First-principles data

With HSE06-D3(BJ)//r²SCAN+rVV10, we obtain for the reaction O-[C3H9Si]* + Ru(EtCp)2 → O-Ru(EtCp)* + [C3H9Si]EtCp (Ru(EtCp)2 = bis(ethylcyclopentadienyl)ruthenium) at a full inhibitor layer of (dimethylamino)trimethylsilane (bound by SiMe3(NMe2) + H* → SiC3H9* + C2H7N; 2.7 per nm²) on amorphous Al2O3 with 7.2 OH/nm² (in-plane cell area 1.11 nm²) (remark: not checked against measurements; a higher saddle may lie on the way; from a constrained structure, not a true saddle; one patch of a glass that a learned potential made; the slab has a lower form) a ΔE‡ relative to the separated reactants of 3.69 eV and an E_a from the adsorbed state of 4.54 eV.
With RPBE//r²SCAN+rVV10, we obtain for the ligand transfer O* + NbF5 → O-NbF4* + F*, which hands F to a top Hf atom (originally bonded to 5 O) on bare a-HfO2 slab (1.19 nm² slab cell) (remark: not checked against measurements; a higher saddle may lie on the way; one patch of a glass that a learned potential made) a saddle-point energy relative to the separated reactants of -1.06 eV and an activation energy of the reverse reaction of 0.39 eV.
With optB88-vdW//r²SCAN+rVV10, we obtain for the reaction [CH3O3S]* + Ru(tmm)(CO)3 → [CH3O3S]Ru(tmm)(CO)2* + CO (Ru(tmm)(CO)3 = tricarbonyl(trimethylenemethane)ruthenium) at a full inhibitor layer of methanesulfonic acid (bound by MeSO3H + OH* → CH3SO3* + H2O; 0.7 per nm²) on methyl-terminated amorphous SiO2 with residual OH (2.8 Si-CH3 and 1.4 OH per nm²), a model of SiOCH (in-plane cell area 1.45 nm²) (remark: not checked against measurements; an unconfirmed saddle; one patch of a glass that a learned potential made; the slab may have a lower form) a ΔE‡ relative to the separated reactants of 1.22 eV and an E_a from the adsorbed state of 1.87 eV.
With r²SCAN+rVV10, we obtain for the reaction Hf(NMe2)4 → Hf(NMe2)3* + NMe2* (Hf(NMe2)4 = tetrakis(dimethylamido)hafnium) at a full inhibitor layer of 1,3-dimethylimidazol-2-ylidene (bound by IMe → C5H7N2* + ½ H2; 3.4 per nm²), less one molecule per cell, on W(110) (clean surface) (in-plane cell area 1.48 nm²) (remark: not checked against measurements) a ΔE‡ relative to the separated reactants of 0.88 eV, an E_a from the adsorbed state of 1.91 eV, an inhibitor-induced shift in transition-state energy (inhibited minus uninhibited surface, each at its best site) of 4.46 eV and an E(adsorbed products) − E(separated reactants) of 0.59 eV.
With r²SCAN+rVV10, we obtain for the reaction Si-N + NH3 → Si-NH2 + H-N of one molecule with one Si-N bond in Si3N4 glass (3 typical bonds, averaged) (remark: barely checked against measurements; a learned potential made the glass; probably about 0.2 eV too low, to judge by coupled cluster on molecules; many such bonds gave no path; at some sites the attacked bond doesn't fully break; at some sites a higher saddle may lie on the way) a ΔE‡ (relative to the separated gas molecule and glass) of 2.69 eV.
Calculations on the reaction Ru(C6H6)(chd) → Ru(chd)* + C6H6* (Ru(C6H6)(chd) = (benzene)(1,3-cyclohexadiene)ruthenium) at a full inhibitor layer of acetylacetone (enol) (bound by Hacac → C5H7O2* + ½ H2; 3.4 per nm²), less one molecule per cell, on clean TiN(100) surface (in-plane cell area 1.78 nm²) with rev-vdW-DF2//r²SCAN+rVV10 (remark: not checked against measurements; from a constrained structure, not a true saddle) yield a ΔE‡ relative to the separated reactants of 1.19 eV and an inhibitor-induced shift in transition-state energy (inhibited minus uninhibited surface, each at its best site) of 1.88 eV.
With optB88-vdW//r²SCAN+rVV10, we obtain for the reaction HfCp(NMe2)3 → C11H22HfN3* + H* (by C-H scission; HfCp(NMe2)3 = (cyclopentadienyl)tris(dimethylamido)hafnium) at a full inhibitor layer of (dimethylamino)trimethylsilane (bound by SiMe3(NMe2) → SiC5H14N* + ½ H2; 1.9 per nm²) on bare Ru(0001) (1.57 nm² cell) (remark: not checked against measurements; an unconfirmed saddle; the inhibitors move aside, over an unknown barrier) a ΔE‡ relative to the separated reactants of 0.32 eV, an E_a from the adsorbed state of 0.87 eV and an inhibitor-induced shift in transition-state energy (inhibited minus uninhibited surface, each at its best site) of 2.49 eV.
Calculations on the reaction HfI4 → HfI3* + I* at a full inhibitor layer of 3-hexyne (bound by hexyne → C6H9* + ½ H2; 2.7 per nm²), less one molecule per cell, on Cu(111) (clean surface) (in-plane cell area 1.48 nm²) with r²SCAN+rVV10 (remark: not checked against measurements; the inhibitors move aside, over an unknown barrier) yield a ΔE‡ relative to the separated reactants of -2.63 eV, an E_a from the adsorbed state of 0.09 eV, an inhibitor-induced shift in transition-state energy (inhibited minus uninhibited surface, each at its best site) of 0.00 eV and an E(adsorbed products) − E(separated reactants) of -3.07 eV.
Calculations on the reaction SiH3(NiPr2) → SiH2(NiPr2)* + H* (SiH3(NiPr2) = (diisopropylamino)silane) at a full inhibitor layer of butanethiol (bound by BuSH → C4H9S* + ½ H2; 5.9 per nm²), less one molecule per cell, on Mo(110) (clean surface) (in-plane cell area 1.54 nm²) with optB88-vdW//r²SCAN+rVV10 (remark: not checked against measurements; the top may be a constrained point on the way into the layer) yield a ΔE‡ relative to the separated reactants of 0.58 eV.
With r²SCAN on r²SCAN+rVV10 geometries, we obtain for the reaction Si-C + H2S → Si-SH + H-C of one molecule with one Si-C bond in amorphous Si36N22C28H54 (SiCN:H, [H] = 39 at.%) (scissile bond of 1.92 Å chosen to give a low-energy transition structure, attacked Si center bearing 2 N and 2 C, departing C bearing 1 H and 3 Si, angled 93°, 102° and 146° from that bond) (remark: barely checked against measurements; the glass is a bond-switching model; probably about 0.2 eV too low, to judge by coupled cluster on molecules; a higher saddle may lie on the way) a ΔE‡ (relative to the separated gas molecule and glass) of 0.94 eV and a transition-state energy above the molecule's lowest state beside the bond of 1.12 eV.
Calculations on the reaction Si-O + HBr → Si-Br + H-O of one molecule with one Si-O bond in porous organosilicate glass (SiCOH) with a CH3:Si ratio of 2:3 (Si27C18O45H54 model) (scission of a representative 1.61 Å bond, with 4 O around the attacked silicon and 2 Si subtending 143° at the leaving oxygen) with PBE0-D3(BJ) on r²SCAN+rVV10 geometries (remark: barely checked against measurements; the glass is a bond-switching model; probably about 0.2 eV too low, to judge by coupled cluster on molecules; the highest of 2 saddles) yield a ΔE‡ (relative to the separated gas molecule and glass) of 1.24 eV and a transition-state energy above the molecule's lowest state beside the bond of 1.65 eV.